Computed values

Compound  Symmetry  System  Functional  Result
orthorhombic AgCu₅Sb₂  No. 38  -  SevenNet-l3i5 (machine-learned potential)  cell volume per atom 16.1 Å³/atom
orthorhombic HfZr₃O₈  No. 25  [010] axis strained uniaxially by -0.8%  HSE06@PBE  computed electronic band gap 6.18 eV